When an ordered monolayer of the silanetriol C12H28O3Si (O-H* + R-Si(OH)3 → O-Si(OH)2R* + H2O, R = dodecyl) on hydroxylated m-HfO2(-111), 2.3 terminal OH nm⁻² and 2.3 bridging OH nm⁻² (Γ = 4.58 molecules nm⁻², 2/cell) is calculated with optB88-vdW on rev-vdW-DF2 geometries (remark: this kind of calculation missed its lab check; such changes were mostly too negative; the silanes aren't cross-linked), the change in work function on coating (the step in the vacuum level, with no band bending) is -0.07 eV.